InGaZnO4 (amorphous), Ga atom (bonded to 4 O at 1.83 to 1.86 Å) (the higher in coupling of 2 such), pristine, quenched model 1; r²SCAN with semicore states (remark: such values missed their lab check; a learned potential made the glass); ⁷¹Ga quadrupole coupling C_Q (eQV_zz/h): 9.6 MHz